r2SCAN with semicore states run on underdense amorphous InGaZnO4 of density 5.24 g/cm³, Ga atom (bonded to 4 O at 1.85 to 1.88 Å), quenched, defect-free, sample ID 8 (remark: such values missed their lab check; a learned potential made the glass) finished: gallium-71 quadrupolar coupling C_Q = -7.5 MHz